Within HSE06 hybrid DFT, AlInGa10P8As4 [Cm] (remark: doubtful: it includes the strain energy of another functional's geometry) is found to have an E_mix (ref. InGa₅P₄As₂ and AlGa₅P₄As₂, both P3m1) of -2.083 meV per atom.